Calculated properties

YB2 (10-10) on InGaO3 (0001)
functional: r2SCAN+rVV10
remark: this method failed a lab check: work of separation
ideal work of separation (W_sep): 2.98 J/m²